compound & symmetry & system & functional & result \\
\hline
orthorhombic GaAlN2 & Pmmn, No. 59 & pressurized to 8 GPa & r2SCAN meta-GGA & lowest optical phonon at the zone centre (negative if imaginary) 171.3 cm⁻¹; mean lattice thermal conductivity at 300 K 27.16 W/(m K); mean lattice thermal conductivity at 300 K with a single isotope of each element 27.39 W/(m K) \\
rhombohedral CdZn3O4 & R3m, No. 160 & (11-20)-plane biaxial strain: -2.4%, cell clamped out of plane & HSE06 hybrid DFT & lowest optical phonon at the zone centre (negative if imaginary) 35.74 cm⁻¹ \\